Boltzmann equation in r²SCAN run on magnesium aluminum oxide MgAl10O16 (R3m, #160) finished: fractional contribution of intermode tunnelling to κ_ph at T = 300 K from the phonon Boltzmann equation in r2SCAN = 6.02 %, highest-to-lowest directional ratio of lattice thermal conductivity κ_l at 300 K obtained by solving the BTE with r2SCAN force constants = 1.03, 300 K lattice thermal conductivity (LTC) in the lowest-κ direction from r2SCAN Boltzmann transport calculations = 25.18 W/m-K, average frequency-normalised phonon broadening at 300 K at the r2SCAN level = 0.8 %, direction-averaged lattice contribution to the thermal conductivity at 300 K from Boltzmann transport theory at the r2SCAN level = 25.75 W/m-K